First-principles data

Compound	Space group	Case	Functional	Remark	Result	experiment
B2 Ru1 W2	P4/mbm	-	PBEsol	-	density of states within about 0.4 eV of the Fermi level 0.574 states/eV per atom	-
In3 O2 Sr7	P2/m	neutral missing indium atom (VIn) (next to 12 Sr), 24-atom cell	r²SCAN+SOC	-	density of states within about 0.4 eV of the Fermi level 0.346 states/eV per atom	-
gamma-ZrH	-	-	LDA	-	energy of formation -0.60 eV per atom	-
fergusonite YNbO4	C2/c	Cd substituting for Nb, 1 in 4	DD-PBE0	-	calculated widest gap near the Fermi level 2.547 eV; calculated gap between filled and empty levels 1.685 eV; net spin moment of the cell 3 μB; largest spin moment on one atom 0.535 μB	undoped YNbO4 (C2/c): optical gap = 4.3 eV (luminescence excitation spectrum)
As8 Ge3 Hg2 Mg2 Pb1	C2	-	r²SCAN	-	density 5.855 g/cm³; mean distance to the nearest neighbour 2.503 Å; lattice constant a 8.519 Å; lattice constant b 11.52 Å; lattice constant c 8.523 Å; β of the conventional cell 90.03 °	-
Ge1 Nb4 Se8	C2/m	sheet, 2 layers	HSE06	-	calculated band gap 0.00 eV	-
Bi1 In2 Ni1 Pd1(11-20) slab	P3m1	8.9 Å film	HSE03	-	work function 4.26 eV	-
As2 In7 Sb5	C2/m	neutral missing antimony atom (VSb) (site 2 of 3), 42-atom cell	LDA	-	density of states within about 0.4 eV of the Fermi level 0.532 states/eV per atom	-
ordered ZnGeP1.5Sb0.5	C2	-	HSE06	-	shear modulus (Hill average) 46.42 GPa; Young's modulus (Hill average) 114.8 GPa; Poisson's ratio (Hill average) 0.237; longitudinal speed of sound in a polycrystal 5.394 km/s; transverse speed of sound in a polycrystal 3.167 km/s; elastic Debye temperature 373.0 K	-
Nb2 W5(0001) slab	R-3m	19.3 Å film	PBEsol	-	work function 4.31 eV	-
alpha-KB3H8	-	substitutional gallium on the boron site (GaB) (4-fold site), 1 in 12	r²SCAN	-	substitution energy 0.99 eV	-
ordered GaAs0.25Sb0.75	Cm	neutral missing gallium atom (VGa) (site 3 of 6), 32-atom cell, from the pure elements	r²SCAN+D3(BJ)	doubtful: it includes the strain energy of another functional's geometry	defect formation energy 2.53 eV	-
B6 Ca1 W2	Immm	substitutional chlorine on the boron site (ClB) (8-fold site), 1 in 18	r²SCAN+SOC	-	density of states within about 0.4 eV of the Fermi level 0.245 states/eV per atom	-
Cd2 Mg1 Te6 Zn3	Pmm2	neutral missing zinc atom (VZn) (site 2 of 3), 24-atom cell	AM05	doubtful	net spin moment of the cell 0.230 μB; largest spin moment on one atom 0.090 μB	-
In2Sn	C2/m	(110) surface, 8.4 Å film	PBEsol	-	work function 4.09 eV	-
Ag1 Au1 K4 P2	C2/m	neutral missing phosphorus atom (VP), 32-atom cell	optB86b-vdW	doubtful: the moment doesn't fit the electron count, so bands are partly filled on this k-mesh	net spin moment of the cell 0.850 μB; largest spin moment on one atom 0.038 μB	-
HP2-SiS2	-	substitutional tellurium on the silicon site (TeSi) (site 2 of 3), 1 in 12	HSE06	-	calculated widest gap near the Fermi level 2.259 eV; calculated gap between filled and empty levels 2.259 eV	-
ordered Cd0.75Zn0.25Se0.5Te0.5	Pmm2	neutral tellurium interstitial (Te_i), 32-atom cell, from the pure elements	r²SCAN	-	defect formation energy 1.72 eV	-
Co1 Cu2 Ni1(11-20) slab	R-3m	7.4 Å film	r²SCAN	-	net moment 0.57 μB per atom	-
Ge1 Ir3 Ni3 Si5	Pmm2	-	MACE-MPA-0 (machine-learned potential)	-	bulk modulus 172 GPa	-
Cl2 Mg1 O8	P21/c	substitutional fluorine on the oxygen site (FO) (site 4 of 4), 1 in 32	HSE06	-	calculated widest gap near the Fermi level 4.691 eV; calculated gap between filled and empty levels 2.588 eV; net spin moment of the cell 1 μB; largest spin moment on one atom 0.227 μB	-
Al3 Hf2 Zr2	Cmmm	neutral missing aluminum atom (VAl), 28-atom cell, from the pure elements	PET-OMAD-S (machine-learned potential)	-	defect formation energy 2.65 eV	-
Mn3FeNi12	Cmmm	neutral Fe-on-Mn antisite (site 2 of 2), 32-atom cell, from the pure elements	PET-OMat-S (machine-learned potential)	-	defect formation energy 0.15 eV	-
Ca3Ni4Cu4	I-42m	Fe substituting for Cu, 1 in 12	PBEsol	-	density of states within about 0.4 eV of the Fermi level 0.588 states/eV per atom; spin polarisation near the Fermi level -20.12 %; net spin moment of the cell 3.856 μB; largest spin moment on one atom 2.720 μB	-
Gd1 I1 S1	-	substitutional bismuth on the sulfur site (BiS) in a sheet, 1 in 12	HSE06	-	calculated widest gap near the Fermi level 1.182 eV; calculated gap between filled and empty levels 1.135 eV; largest spin moment on one atom 7.043 μB	-
HfTi4C2N3	I4mm	(110) surface, 4.3 Å film	HSE06	-	calculated band gap 0.00 eV	-
W(311) slab	Pm-3n	3.6 Å film	r²SCAN+SOC	-	work function 4.66 eV	W (Im-3m): work function = 4.55 eV ((311) face, 300 K, thermionic electron beam method)
Ba2 O6 Sn1 Ti1	Amm2	substitutional strontium on the barium site (SrBa), 1 in 6	MACE-MPA-0 (machine-learned potential)	-	substitution energy -0.17 eV	-
Ga1 Ti3 Zn2(110) slab	P4/mmm	4.0 Å film	HISS+SOC	doubtful: it includes the strain energy of another functional's geometry	surface energy 1.81 J/m²	-
Ge3 Hf1 O8	P2/m	neutral missing oxygen atom (VO) (site 1 of 4), 48-atom cell	r²SCAN	-	calculated widest gap near the Fermi level 1.715 eV; calculated gap between filled and empty levels 1.715 eV	-
Sn1 Zn2 Zr5	Fmmm	neutral missing zinc atom (VZn) (site 1 of 2), 32-atom cell, from the pure elements	SevenNet-l3i5 (machine-learned potential)	-	defect formation energy 1.40 eV	-
Hf2 S1(11-20) slab	P-3m1	6.8 Å film	r²SCAN+SOC	-	density of states within about 0.2 eV of the Fermi level 0.602 states/eV per atom	-